First-principles data

[GGA-PBEsol] Ir [Fm-3m, No. 225], substitutional Mg (Ir site) at the 1/2⟨110⟩ dislocation of 60° character, slip vector 1/2⟨110⟩ on (111), line sense along ⟨110⟩, one defect per 8.1 Å of dislocation length (remark: the same calculation in r2SCAN missed its lab check in other metals): binding energy to the dislocation (positive if they attract) = 0.72 eV
[scalar-relativistic r²SCAN] isolated Ne⁰–Xe⁰ atom pair, interaction energy as a fraction of the bare internuclear repulsion, lowest state identified (remark: this method missed its lab check on noble gases' repulsion below 80 eV): screening function (3 Å apart) = 2.8e-05, screening function (3.25 Å apart) = 7.13e-06
[scalar-relativistic CCSD(T)] an isolated pair of neutral Hf and Bi atoms, lowest electronic state found, head-on collision, by centre-of-mass energy (remark: not checked against measurements; lacks spin-orbit coupling, which matters here): distance of closest approach (at 1 eV) = 2.107 Å, distance of closest approach (at 3 eV) = 2.021 Å, distance of closest approach (at 10 eV) = 1.842 Å, distance of closest approach (at 30 eV) = 1.598 Å, distance of closest approach (at 100 eV) = 1.298 Å
[LDA] ZnO, layered hexagonal, buckling suppressed by constraint, Mg dopant on 66.7% of cation sites, in-plane cell vectors of the wurtzite phase's (0001) plane scaled by -1% biaxial strain, one special quasi-random Mg32Zn16O48 cell (remark: not checked against measurements): lattice constant a = 3.196 Å, lattice constant c = 4.494 Å
[ωB97M-V/SMD//B3LYP-D4 with 12 explicit outer waters plus a DLPNO-CCSD(T) correction found without them] the aqueous equilibrium [AuI2]⁻ + I⁻ ⇌ [AuI3]²⁻ (remark: the same calculation in ωB97M-V/SMD missed its lab check; the method's mean absolute error on like measurements is 2.3 log units; a species often fell apart among outer waters): log10 of the binding constant at 25 °C = -7.0
[r²SCAN on r²SCAN+rVV10 geometries] low-density non-crystalline SiO2, one CO2 molecule, most stable site in a single supercell, center 3.18 Å from the nearest unperturbed host atom, shortest guest–host distance d(O–O) = 2.97 Å (remark: not checked against measurements; the glass is a bond-switching model): solution energy (from the free gas, negative if bound) = -0.21 eV
[one-shot HSE06 on r²SCAN+rVV10 orbitals and geometries] a free-standing (011) film of 8 cation layers cut from polar orthorhombic (Pca21) Hf0.5Zr0.5O2, polar axis c, Hf and Zr in alternate planes, with 1 × (O replaced by N on the positive face and O replaced by F on the negative face) per 37 Å² cell (remark: not checked against measurements; rough, as the bare film leaves this phase): energy change from the bare film (per pair of charges put on the faces, taking up HF and NH3 and giving off H2O, negative if favorable) = 1.838 eV
[r²SCAN] fcc Cu(111)/Cl (6.8 atoms/nm²)/hcp Ru(0001) stack, stack order bottom → top, 13:12 coincidence-lattice match, strained by at most 1.4%, twist angle 16° between consecutive crystals' close-packed rows (remark: an idealized interface): net Bader charge per area of the Cl = -4.0 e/nm²
[r²SCAN+rVV10//rev-vdW-DF2] surface dissociation step AlHF2* + * → AlHF* + F* on Al/Ni-terminated NiAl(110) (remark: the same calculation in rev-vdW-DF2 missed its lab check): activation barrier from the adsorbed reactant = 1.06 eV, energy of the transition state relative to the gas-phase reactant = -1.27 eV
[RPBE + transition-state theory with r²SCAN vibrations] Mo adatom on the bcc Mo(111) surface, ideal truncation of the bulk crystal (remark: the same calculation in r2SCAN missed its lab check; this ideal face wouldn't be stable in equilibrium): log10 of the defect's own diffusion coefficient in cm²/s at 300 °C = -18.0
[r²SCAN] hydrogen interstitial in an molybdenum(110)/amorphous Al2O3/molybdenum(110) stack, 9.0 Å from the outer electrode plane, interface 2, amorphous Al2O3 region, 8.9×10¹³ per cm² (remark: one site in one model; a lone defect's would differ; only one void was searched; not checked against measurements): formation energy at the electrode's Fermi level (against H2 molecules) = 0.38 eV
[transition-state theory on r²SCAN+rVV10] hydroxylated monoclinic ZrO2(-111), with 4.5 bridging OH per nm², reaction O-H* + HfCl4 → O-HfCl3* + HCl at a full inhibitor layer of butanethiol (bound by BuSH + OH* → C4H9S* + H2O; 3.0 per nm²), 1.33 nm² cell, gas at 10 Pa (remark: not checked against measurements; from a constrained structure, not a true saddle; the products lie above the transition state; with estimated vibrations): Arrhenius activation energy of the reaction from the adsorbed state (250 °C) = 1.16 eV, log10 of the prefactor of the reaction from the adsorbed state in s⁻¹ (250 °C) = 13.1, log10 of the rate constant of the reaction from the adsorbed state in s⁻¹ (250 °C) = 1.9, log10 of the reaction probability per collision (250 °C) = 0.0